[HSE06 ΔSCF on r2SCAN geometries] monoclinic ZrO2, C_O, charge -2, on the O site with 4 Zr at 2.15 to 2.27 Å, atom: C with 4 Zr at 2.12 to 2.17 Å and 3 O at 2.64 to 2.73 Å, part of the defect (remark: such values missed their lab check): ΔE_B(C 1s) relative to C_i (q = +4) = -12.50 eV
[HSE06 ΔSCF on r2SCAN geometries] 4H-SiC, B_C–V_C complex, 4H polytype, charge +1, on the C site with 4 Si at 1.89 Å, atom: C with 4 Si at 1.84 to 1.93 Å, 3.1 Å from the defect (remark: such values missed their lab check): C 1s BE shift referenced to the same crystallographic site in the pristine host = 0.65 eV, C 1s core-level binding energy shift relative to the average over C sites in the perfect crystal = 0.63 eV
[PBEsol ΔSCF on r2SCAN+rVV10 geometries] bare a-InGaZnO4, C atom (in C2H5; bonded to 3 H and C) of reacted ZnEt2 (split into C2H5Zn (on O) and C2H5 (on In)), coverage = 0.86/nm2 (remark: not checked against measurements; one small patch, and a learned potential made the glass; other products may be lower): core-level C 1s binding-energy shift (relative to C bonded to 3 H and C in gaseous ZnEt2) = 0.10 eV
[HSE06 ΔSCF on r2SCAN+rVV10 geometries] α-cristobalite SiO2(101) with 4.9 single silanols per nm², C atom (in C2H8HfInO3; bonded to 3 H and In; one of 2 alike) of the adsorbed product of the step Hf-O-H* + InMe3 → Hf-O-InMe2* + CH4 (earlier: HfCl4 binds at O-H and loses Cl as HCl, then H2O replaces the grafted group's Cl with OH, releasing HCl (three times)), coverage 0.61 per nm² (remark: not checked against measurements; the product may have lower forms): ΔBE(C 1s) vs. C bonded to 3 H and In in InMe3(g) = 0.05 eV
[HSE06 ΔSCF on r2SCAN geometries] ordered Hf0.5Zr0.5O2 [Pc, No. 7], C_O–C_O complex, polar orthorhombic phase, Hf and Zr in alternate (001) planes, charge +2, on the O site with 2 Hf at 2.04 to 2.13 Å and 1 Zr at 2.17 Å and the O site with 2 Hf at 2.04 to 2.14 Å and 1 Zr at 2.17 Å, atom: C with 1 C at 1.25 Å, 2 Hf at 2.29 to 2.45 Å and 1 Zr at 2.42 Å, part of the defect (remark: such values missed their lab check): C 1s core-level binding energy shift relative to substitutional C on the O site in charge state -2 = 4.39 eV
[PBEsol ΔSCF on r2SCAN+rVV10 geometries] bare Ir(111), C atom (bonded to N and 2 C, and to Ir of the surface; one of 2 alike) of intact adsorbed benzotriazole, coverage 0.98 per nm² (remark: not checked against measurements): core-level C 1s binding-energy shift (relative to C bonded to N and 2 C in gaseous benzotriazole, 1.38, 1.40 and 1.41 Å from its heavy neighbours, after adding the adsorbate-free surface's work function) = -0.20 eV
[RPBE ΔSCF on r2SCAN+rVV10 geometries] bare Co(0001), C atom (in C4H4S; bonded to H and 2 C, and to Co of the surface; C-C 1.41 to 1.45 Å, C-surface Co 2.06 Å) of reacted thiophene (rearranged), coverage 1.19 per nm² (remark: not checked against measurements; other products may be lower): core-level C 1s binding-energy shift (relative to C bonded to H and 2 C in gaseous thiophene, after adding the adsorbate-free surface's work function) = -1.46 eV
[PBEsol ΔSCF on r2SCAN+rVV10 geometries] a-HfO2 functionalized with OH at 6.7 groups/nm², C atom (bonded to H, O and C, and to O of the surface) of intact adsorbed MeCHO, coverage = 0.84/nm2 (remark: not checked against measurements; one small patch, and a learned potential made the glass; a bond of the surface opens): core-level C 1s binding-energy shift (relative to C bonded to H, O and C in gaseous MeCHO) = -1.70 eV
[r2SCAN ΔSCF on HSE06 geometries] SiO2 on 3C-SiC(001), C atom (bonded to 4 Si at 1.88 to 1.89 Å; 6.1 Å into the 3C-SiC from the interface) in a stack (remark: atoms' shifts narrowly missed their lab check; one small model of the interface): core-level C 1s binding-energy shift (relative to the mean line inside the 3C-SiC) = 0.00 eV
[r2SCAN ΔSCF on r2SCAN+rVV10 geometries] bare Mo(110), C atom (in C5H13O2Si; bonded to 2 H, C and Si) of reacted Si(nPr)(OMe)3 (split into C5H13O2Si (on Mo) and CH3O (on Mo)), coverage 0.65 per nm² (remark: not checked against measurements; other products may be lower): core-level C 1s binding-energy shift (relative to C bonded to 2 H, C and Si in gaseous Si(nPr)(OMe)3, after adding the adsorbate-free surface's work function) = -1.07 eV, initial-state part of the C 1s shift (relative to C bonded to 2 H, C and Si in gaseous Si(nPr)(OMe)3, after adding the adsorbate-free surface's work function) = 1.78 eV, final-state (screening) part of the C 1s shift (relative to C bonded to 2 H, C and Si in gaseous Si(nPr)(OMe)3, after adding the adsorbate-free surface's work function) = -2.85 eV
[r2SCAN ΔSCF on r2SCAN+rVV10 geometries] bare C54-TiSi2(001), C atom (bonded to 3 H and S) of intact adsorbed MeSH, coverage 0.64 per nm² (remark: not checked against measurements; the thin slab distorts; the surface is metastable, as it has a lower form): core-level C 1s binding-energy shift (relative to C bonded to 3 H and S in gaseous MeSH, after adding the adsorbate-free surface's work function) = -2.15 eV, initial-state part of the C 1s shift (relative to C bonded to 3 H and S in gaseous MeSH, after adding the adsorbate-free surface's work function) = 0.64 eV, final-state (screening) part of the C 1s shift (relative to C bonded to 3 H and S in gaseous MeSH, after adding the adsorbate-free surface's work function) = -2.79 eV
[r2SCAN ΔSCF on r2SCAN+rVV10 geometries] a-Al2O3 functionalized with OH at 7.2 groups/nm², C atom (bonded to 3 H and C; 0.8 Å above the adsorbate-free surface's top heavy atom) of intact adsorbed acetylacetone (enol), coverage = 0.90/nm2 (remark: not checked against measurements; one small patch, and a learned potential made the glass; the surface is metastable, as it has a lower form): E_B(C 1s) − E_B(C 1s of C bonded to 3 H and C in gaseous Hacac, 1.50 Å from its heavy neighbor) = 0.10 eV, initial-state part of the C 1s shift (relative to C bonded to 3 H and C in gaseous Hacac, 1.50 Å from its heavy neighbour) = 0.87 eV, final-state (screening) part of the C 1s shift (relative to C bonded to 3 H and C in gaseous Hacac, 1.50 Å from its heavy neighbour) = -0.77 eV
[PBEsol ΔSCF on r2SCAN+rVV10 geometries] hydroxylated wurtzite ZnO(0001) (5.6 bridging OH/nm²), C atom (bonded to 2 O and C, and to O of the surface) of intact adsorbed acetic acid, coverage = 0.92/nm2 (remark: not checked against measurements; the slab has an unscreened polarization field; at best metastable, as a reacted form is lower; a bond of the surface opens): chemical shift ΔE_b of the carbon 1s binding energy relative to carbon bonded to 2 oxygen atoms and to carbon in AcOH vapour = -3.21 eV
[r2SCAN ΔSCF on r2SCAN+rVV10 geometries] bare Ru(0001), C atom (bonded to H and C, and to 3 Ru of the surface; one of 2 alike) of intact adsorbed C2H2, coverage 0.99 per nm² (remark: not checked against measurements): C 1s core-level shift relative to C bonded to H and C in gas-phase C2H2 (adsorbate-free surface's work function added) = -2.45 eV, initial-state part of the C 1s shift (relative to C bonded to H and C in gaseous C2H2, after adding the adsorbate-free surface's work function) = 1.98 eV, final-state (screening) part of the C 1s shift (relative to C bonded to H and C in gaseous C2H2, after adding the adsorbate-free surface's work function) = -4.43 eV
[r2SCAN ΔSCF] C [Fd-3m], B on C's site next to N on C's site, charge 0, atom: C with 3 C at 1.53 to 1.54 Å and 1 B at 1.57 Å, 1.6 Å from the defect (remark: such values missed their lab check): C 1s BE shift vs. pristine crystal = -1.25 eV, initial-state component of the carbon 1s XPS chemical shift, referenced to the defect-free host = -1.34 eV, ΔE_B(C 1s) due to final-state effects (vs. the pristine host) = 0.09 eV
[PBEsol ΔSCF on r2SCAN+rVV10 geometries] clean (010)-oriented NiSi surface (Pnma convention, b shorter than a and c), C atom (bonded to 2 H, C and Al; one of 2 alike) of intact adsorbed AlEt3, coverage = 0.89/nm2 (remark: not checked against measurements; the thin slab distorts; the surface is metastable, as it has a lower form; at best metastable, as a reacted form is lower): core-level C 1s binding-energy shift (relative to C bonded to 2 H, C and Al in gaseous AlEt3, after adding the adsorbate-free surface's work function) = -1.56 eV
[RPBE ΔSCF on r2SCAN+rVV10 geometries] clean RuAl(110) slab, C atom (bonded to 3 H and C; one of 2 alike) of intact adsorbed ZnEt2, coverage = 1.00/nm2 (remark: not checked against measurements; at best metastable, as a reacted form is lower): C 1s CLS (reference: C bonded to 3 H and C in gas-phase Et2Zn, work function φ of the adsorbate-free surface added) = -1.33 eV
[HSE06 ΔSCF on r2SCAN+rVV10 geometries] beta-Si3N4 (0001) (clean surface), C atom (in CH3; bonded to 3 H, and to Si of the surface; one of 2 alike) of reacted AlMe2Cl (split into Al (on N), 2 × CH3 (on Si) and Cl (on Si)), coverage = 0.67/nm2 (remark: not checked against measurements; the surface is metastable, as it has a lower form; other products may be lower): C 1s core-level shift (CLS) referenced to C coordinated by 3 H and Al in the free AlMe2Cl molecule = -0.55 eV
[r2SCAN ΔSCF on r2SCAN+rVV10 geometries] bare Cu(111), C atom (bonded to N and 2 C; C-N 1.37 Å, C-C 1.40 to 1.41 Å) of intact adsorbed benzotriazole, coverage 1.14 per nm² (remark: not checked against measurements): core-level C 1s binding-energy shift (relative to C bonded to N and 2 C in gaseous benzotriazole, 1.38, 1.40 and 1.41 Å from its heavy neighbours, after adding the adsorbate-free surface's work function) = -0.52 eV, initial-state part of the C 1s shift (relative to C bonded to N and 2 C in gaseous benzotriazole, 1.38, 1.40 and 1.41 Å from its heavy neighbours, after adding the adsorbate-free surface's work function) = 1.96 eV, final-state (screening) part of the C 1s shift (relative to C bonded to N and 2 C in gaseous benzotriazole, 1.38, 1.40 and 1.41 Å from its heavy neighbours, after adding the adsorbate-free surface's work function) = -2.48 eV
[HSE06 ΔSCF on r2SCAN geometries] diamond cubic Si [Fd-3m, No. 227], Al_Si–C_Si complex, charge -1, atom: C with 3 Si at 1.97 Å and 1 Al at 2.09 Å, part of the defect (remark: such values missed their lab check; one k-point can split like atoms by about 0.3 eV): C 1s core-level binding energy shift relative to substitutional C on the Si site in charge state 0 = -0.92 eV
[r2SCAN ΔSCF on r2SCAN+rVV10 geometries] clean CoSi2(111) surface with Si–Co–Si trilayer termination, C atom (in C2H5; bonded to 2 H and C, and to Si of the surface; one of 2 alike) of reacted AlEt3 (split into C2H5Al (on Co and Si) and 2 × C2H5 (on Si)), coverage = 0.91/nm2 (remark: not checked against measurements; other products may be lower): core-level C 1s binding-energy shift (relative to C bonded to 2 H, C and Al in gaseous AlEt3, after adding the adsorbate-free surface's work function) = -0.70 eV, initial-state part of the C 1s shift (relative to C bonded to 2 H, C and Al in gaseous AlEt3, after adding the adsorbate-free surface's work function) = 1.75 eV, final-state (screening) part of the C 1s shift (relative to C bonded to 2 H, C and Al in gaseous AlEt3, after adding the adsorbate-free surface's work function) = -2.45 eV
[PBEsol ΔSCF on r2SCAN+rVV10 geometries] clean AlN(10-10) slab, C atom (in C2H6N; bonded to 3 H and N; one of 2 alike) of reacted SiMe2(NMe2)2 (split into C4H12NSi (on Al and N) and C2H6N (on Al)), coverage = 1.08/nm2 (remark: not checked against measurements; other products may be lower): C 1s core-level shift with respect to C bound to 3 H and N in gaseous bis(dimethylamino)dimethylsilane = -0.84 eV
[r2SCAN ΔSCF on r2SCAN+rVV10 geometries] clean TiN(100) slab, C atom (in C5H2F5O2; bonded to 2 F and C) of reacted hexafluoroacetylacetone (enol) (split into C5H2F5O2 (on Ti) and F (on Ti)), coverage = 0.86/nm2 (remark: not checked against measurements; other products may be lower): core-level C 1s binding-energy shift (relative to C bonded to 3 F and C in gaseous Hhfac, 1.34, 1.34, 1.34 and 1.52 Å from its heavy neighbours, after adding the adsorbate-free surface's work function) = -7.65 eV, initial-state part of the C 1s shift (relative to C bonded to 3 F and C in gaseous Hhfac, 1.34, 1.34, 1.34 and 1.52 Å from its heavy neighbours, after adding the adsorbate-free surface's work function) = -4.04 eV, final-state (screening) part of the C 1s shift (relative to C bonded to 3 F and C in gaseous Hhfac, 1.34, 1.34, 1.34 and 1.52 Å from its heavy neighbours, after adding the adsorbate-free surface's work function) = -3.61 eV
[PBEsol ΔSCF on r2SCAN+rVV10 geometries] hydroxylated (010) face of beta-Ga2O3 bearing 5.8 terminal and 5.8 bridging OH groups per square nanometer, C atom (in C9H24HfN3; bonded to 3 H and C; one of 3 alike) of the adsorbed product of the step O-H* + Hf(NEtMe)4 → O-Hf(NEtMe)3* + HNEtMe, coverage = 0.73/nm2 (remark: not checked against measurements; the product may have lower forms): ΔBE(C 1s) vs. C bonded to 3 H and 1 C in Hf(NEtMe)4(g) = -0.81 eV